low-quartz SiO2(0001) with 9.7 geminal silanols per nm², reaction O-H* + AlMe3 → O-AlMe2* + CH4 (first ligand exchange), surface supercell of 1.44 nm² by r2SCAN+rVV10 => length of the new Al-O bond in the product 1.83 Å
MoBr2 on (110)-oriented tetragonal MoSi2 with a mixed Mo/Si terminating layer by rev-vdW-DF2 (remark: this method missed its lab check) => formation energy (against Mo(s), HBr(g) and H2(g)) -2.57 eV
TiAl [P4/mmm], L10 structure, in hydrostatic tension by r2SCAN (remark: run without spin, though a magnetic state lies lower at the highest stress) => strain energy (at 12% mean linear strain) 563.4 meV/atom, strain energy (at 14% mean linear strain) 725.8 meV/atom, strain energy (at 16% mean linear strain) 897.5 meV/atom, strain energy (at 18% mean linear strain) 1075.7 meV/atom, strain energy (at 20% mean linear strain) 1257.8 meV/atom
initially bare Mo(100), then modified (added N: 7.6 per nm²), recoil ejection of Mo from the surface, kick along the outward normal to the Mo atom, which has 9 Mo-Mo and 4 Mo-N bonds to the surface and lies 0.35 Å below the highest atom, 0.79 nm² cell at 0 K, one trajectory after a recoil of 7.991 eV by r2SCAN molecular dynamics => kinetic energy of the Mo along the normal (at 14.45 fs) 6.96 eV, kinetic energy of the Mo along the normal (at 26.89 fs) 5.83 eV, kinetic energy of the Mo along the normal (at 43.38 fs) 4.08 eV, kinetic energy of the Mo along the normal (at 63.03 fs) 2.44 eV, kinetic energy of the Mo along the normal (at 88.29 fs) 1.58 eV, kinetic energy of the Mo along the normal (at 119.17 fs) 1.08 eV
N-decorated O vacancy near the interface of amorphous Al2O3 on amorphous InGa3Zn2O8, 1.2 Å into the a-Al2O3 from interface 1 by HSE06 (remark: one site in one model; the passivant doesn't stay bonded at the defect) => net spin moment (charge state +5) 0.00 μB, length of the N atom's shortest bond, to O (charge state +5) 1.197 Å, intrinsic atomic orbital (IAO) charge of the N atom (charge state +5) 0.36 e
homogeneous gas reaction in which ReF6 and BCl3 swap ligands to yield ReClF5 and BCl2F by PBE0-D3(BJ)//ωB97X-D3(BJ) (remark: not checked against measurements; strong spin-orbit coupling is left out) => transition-state enthalpy at 298 K (relative to the separated reactants, doublet path, step 1 of 2) 85.3 kJ/mol
zb-ZnO:Hf with Hf on 4.17% of cation sites and compensating cation vacancies on 4.17%, fully relaxed Zn44Hf2O48 supercell, one special quasi-random structure by LDA (remark: not checked against measurements) => energy relative to the wurtzite phase -3.6 meV per formula unit
ZrCl4·HN(CH3)2 adduct preceding gas-phase protolysis to Zr(N(CH3)2)Cl3 and HCl, 2S+1 = 1 by PW6B95-D3(BJ)//ωB97X-D3(BJ) (remark: not checked against measurements) => enthalpy at 298 K relative to the separated reactants -101.4 kJ/mol
Zn substituting for Al at the Σ3 (111)[1-10] symmetric tilt grain boundary in CsCl-type IrAl, one solute atom per 0.62 nm² by RPBE (remark: not checked against measurements) => segregation energy from a substitutional site in bulk IrAl (negative if bound) (most stable site) 0.14 eV
reaction Co(tmeda)(C2H4)* → Co(C2H4)* + tmeda* on Co(0001), tmeda: tetramethylethylenediamine by harmonic transition-state theory on r2SCAN+rVV10//rev-vdW-DF2 (remark: the same calculation in rev-vdW-DF2 missed its lab check on barriers; its magnetic state may differ from rev-vdW-DF2's; the barrier may be too low, as DFT didn't follow the whole path) => log10 of the forward rate constant in s⁻¹ (200 °C) 1.2, log10 of the forward rate constant in s⁻¹ (300 °C) 3.3, log10 of the forward rate constant in s⁻¹ (400 °C) 4.7, log10 of the backward rate constant in s⁻¹ (300 °C, per site at unit coverages) 4.1
diffusion of the interstitial H along the Σ9 (221)[1-10] symmetric tilt grain boundary in CsCl-type RuAl by RPBE (remark: not checked against measurements) => segregation energy from the same defect in bulk RuAl (negative if bound) -0.39 eV
reaction Hf(CH3)2Cp2* → Hf(CH3)Cp2* + CH3* on Si-terminated HfSi(210) (axes b < c < a) by harmonic transition-state theory on RPBE//rev-vdW-DF2 (remark: the barrier may be too low, as DFT didn't follow the whole path) => log10 of the forward rate constant in s⁻¹ (200 °C) -3.3, log10 of the forward rate constant in s⁻¹ (300 °C) -0.7, log10 of the forward rate constant in s⁻¹ (400 °C) 1.2, log10 of the backward rate constant in s⁻¹ (300 °C, per site at unit coverages) 6.0, log10 of the reaction probability per collision from the gas (300 °C) -19.6
amorphous InZnO_x (In/Zn = 5/1), O atom (bonded to 4 In; to 3 In without the defect; 3.34 Å from the defect) at an O vacancy (charge +2; the missing O was bonded to 3 In and 1 Zn; nearest metals Zn at 2.1 Å, In at 2.4 Å, In at 2.5 Å, In at 2.6 Å and In at 3.1 Å) by HSE06 on r2SCAN geometries (remark: such values missed their lab check; a learned potential made the glass) => quadrupole coupling C_Q of ¹⁷O 1.98 MHz
rutile SnO2, Cd_Sn, N↑ − N↓ equivalent to 3 μB at q = +1 and 2 μB at q = 0, higher-lying local minimum at q = 0 by HISS (remark: such values missed their lab check) => relaxation energy (charge +1, from the geometry of charge 0) 0.66 eV, Huang Rhys factor (charge +1, from the geometry of charge 0) 12, effective phonon energy (charge +1, along the +1/0 configuration coordinate) 45 meV, relaxation energy (charge 0, from the geometry of charge +1) 0.74 eV, Huang Rhys factor (charge 0, from the geometry of charge +1) 13, effective phonon energy (charge 0, along the +1/0 configuration coordinate) 48 meV
RhSi [Pnma], Na_Si, chemical potentials bounded by the elemental phases or spontaneous vacancy formation, competing compounds not considered by optB86b-vdW on r2SCAN geometries (remark: not checked against measurements) => solution energy (Rh-rich, Na from bulk Na) 1.65 eV, solution energy (Si-rich, Na from bulk Na) 3.22 eV
vacant O site near the interface between SiO2 and relaxed Si0.5Ge0.5(001), 0.1 Å into the Si0.5Ge0.5 from interface 1, total charge 0, reaction: Si-Si + H2 → Si-H + H-Si by RPBE (remark: one path at one site in one model; the reactants have a lower arrangement; not checked against measurements) => energy of the initial state relative to the neutral site alone and H2 in the gas 1.01 eV
Si40O70 model of amorphous SiOₓ with x = 1.75, reaction Si-Si + HBr → Si-Br + H-Si of one molecule with one Si-Si bond, one bond (d = 2.3 Å) picked for its low-lying product, attacked Si with 3 O and 1 Si neighbours, leaving Si with 3 O and 1 Si neighbours at 110°, 110°, 111° to the bond by r2SCAN+rVV10 (remark: the glass is a bond-switching model; other bonds change too) => zero-point correction to the transition-state energy (relative to the free gas and the empty glass) 0.01 eV
reaction of SiH3-H with aqueous H3O⁺ that breaks the Si-H bond by acid hydrolysis, 3 additional explicit water molecules, 1 M etchant, direct pathway without adduct formation by DLPNO-CCSD(T)/CBS//B3LYP-D4 plus ωB97M-V/SMD solvation (remark: this method missed its lab check; probably too high, as the hydronium must stay beside the bond) => Gibbs energy barrier at 25 °C (largest rise from the reactants or any minimum reached first) 137.9 kJ/mol, log10 of the Eyring rate per bond in s⁻¹ (25 °C, 1 mol/L of etchant) -11.4
monoclinic ZrO2 [P2_1/c], nearest-neighbor Al_Zr–Al_Zr pair, lowest-energy configuration for each charge state by r2SCAN (remark: its two charges lie on unlike sites or axes; not checked against measurements) => transition level above valence band (0/-2) 1.04 eV, pressure coefficient of the transition level's height above the valence band (0/-2) 16 meV/GPa, pressure coefficient of the transition level's depth below the conduction band (0/-2) -16 meV/GPa
the reaction TiF4* → TiF3* + F* on Al-terminated Al3Ti(110) precovered with 15.0 F per nm², 1.4 nm² cell by r2SCAN+rVV10//rev-vdW-DF2 (remark: the same calculation in rev-vdW-DF2 missed its lab check on clean surfaces' barriers; the surface itself rearranges; an adsorbed state may be short-lived; the layer has a lower arrangement that the search missed; the layer rearranges into a higher form than its reference, and a lower one may exist; may include a further rebuilding of the surface; a lower path, on which other bonds change too, may exist; only an estimate, as no saddle converged) => activation barrier from the adsorbed reactant 2.61 eV
single Co adatom on the Al(111) surface whose outermost layer is one-quarter Mo by r2SCAN+rVV10 (remark: not checked against measurements; the adatom is metastable, as it's lower once it enters or rearranges the surface; the adatom is partly embedded, or the surface buckles under it; functionals disagree on its spin; the slab's magnetism may be an artefact; the added element's arrangement is assumed) => hopping diffusion barrier in the easiest direction 0.440 eV, barrier for exchange with a surface atom 0.360 eV
4H-SiC [P63mc], Ge on Si's site next to a vacancy of C, on the hexagonal site of Si and the quasi-cubic site of C, net spin 0 μB at charge 0 and 1 μB at charge -1, in a metastable form at charge -1 by HSE06 (remark: from an extrapolated curve; such barriers missed their lab check, and real ones can be far lower) => classical capture barrier from the configuration-coordinate curves (hole capture at charge -1) 2.22 eV
hydroxylated m-HfO2(001) slab with 7.6 bridge-bonded OH per nm² of surface, adsorbed product of the step O-H* + (O)2HfCl2* → (O)3HfCl* + HCl (earlier: HfCl4 binds at O-H and loses Cl as HCl, then the grafted group loses Cl as HCl to another O-H), adsorbate coverage of 0.95 per nm² by r2SCAN on r2SCAN+rVV10 geometries (remark: the product may have lower forms) => shift of the vacuum level by the adsorbate (relative to the adsorbate-free surface) 0.87 eV
clean β-Si3N4(0001) slab, surface Si atom (bonded to 3 N, and to N of the adsorbate; 0.2 Å below the adsorbate-free surface's top heavy atom; one of 2 alike) beside intact adsorbed Ta(NtBu)(NEt2)3, adsorbate coverage of 0.67 per nm² by PBEsol ΔSCF on r2SCAN+rVV10 geometries (remark: its lab check passed, but had no case like this; the surface is metastable, as it has a lower form) => core-level Si 2p3/2 binding energy (from the vacuum level of the adsorbate-free surface, calibrated to one measured line) 106.65 eV, core-level Si 2p3/2 binding-energy shift (relative to the substrate's own line) -0.08 eV
a-In–Ga–Zn–O with cation ratio In:Ga:Zn = 2:3:1, O atom (bonded to 2 In and 1 Ga at 1.84 to 2.20 Å), quenched structure 4, no defects by r2SCAN with semicore states (remark: such values missed their lab check; a learned potential made the glass) => quadrupole coupling C_Q of ¹⁷O 4.16 MHz
OH-terminated α-Al2O3(0001) with terminal and bridging OH densities of 5.1 and 5.1 nm⁻², respectively, N atom (in C9H24HfN3; bonded to 2 C and Hf; one of 3 alike) of the adsorbed product of the step O-H* + Hf(NEtMe)4 → O-Hf(NEtMe)3* + HNEtMe, adsorbate coverage of 0.73 per nm² by r2SCAN+rVV10 (remark: the product may have lower forms) => shortest bond length N-C 1.45 Å, longest bond length N-C 1.46 Å, bond length N-Hf 2.02 Å, height above the adsorbate-free surface's top heavy atom 2.4 Å
nonpolar o-phase (Pbcn) Hf0.5Zr0.5O2 (100) film with 6 layers of metal ions and vacuum on both sides, indexed with a = 4.9 Å, b = 5.7 Å, c = 5.2 Å, alternating Hf/Zr layers, coverage of 1 HF per 30 Å² surface cell on each side by LDA on r2SCAN+rVV10 geometries (remark: not checked against measurements; sensitive to the arrangement of H) => magnitude of the difference between its faces' vacuum levels 0.01 eV
diffusion of the pair of substitutional S and a vacancy on Ni sites along the Σ5 (310)[001] symmetric tilt grain boundary in fluorite NiSi2 by PBEsol (remark: not checked against measurements; the defect's lowest form includes an antisite, and might come apart) => segregation energy from the same defect in bulk NiSi2 (negative if bound) -2.65 eV
gas-phase oxidative addition of CH3OH to MoBr4 to form MoH(CH3O)Br4 by ωB97X-D3(BJ) (remark: spin-contaminated) => activation entropy at 298 K and 1 bar (from separated reactants, singlet path) -163.5 J/(mol K), zero-point contribution to the activation enthalpy (from separated reactants, singlet path) -9.7 kJ/mol
bare InN(11-20), reaction AlCl3(g) → AlCl2* + Cl* (dissociative adsorption; AlCl2 goes to the In atom and Cl to the N atom) at two bonded surface atoms (bare In and bare N), surface supercell of 1.40 nm² by HSE06-D3(BJ)//r2SCAN+rVV10 (remark: r2SCAN+rVV10 missed its lab check on barriers; a lower path may exist) => activation barrier (from the adsorbed state) 3.63 eV, transition-state energy (relative to the separated reactants) -0.49 eV, reverse barrier 0.70 eV
N vacancy near the SiO2/Si3N4 interface, 0.7 Å into the a-Si3N4 from interface 1 by HSE06 (remark: one site in one model; the defect moves or rebonds away from this site; this method missed its lab check) => transition level above valence band of amorphous Si3N4 (+1/-1) 3.11 eV
amorphous InGaO_x (In/Ga = 1/2), O atom (bonded to 1 In and 3 Ga; 3.22 Å from the defect) at interstitial H (charge -1; as H on metal; nearest metals Ga at 1.6 Å, Ga at 2.0 Å, Ga at 2.9 Å, Ga at 3.0 Å and In at 3.1 Å) by r2SCAN (remark: not checked against measurements; a learned potential made the glass; usually not the lowest form at this charge; without the cell's charged background, about 0.2 eV higher per unit of positive charge; with the core hole its sign may differ) => initial-state O 1s binding-energy shift (relative to its element's mean in the defect-free film) -0.08 eV, initial-state O 1s binding-energy shift (relative to the same atom without the defect) -0.21 eV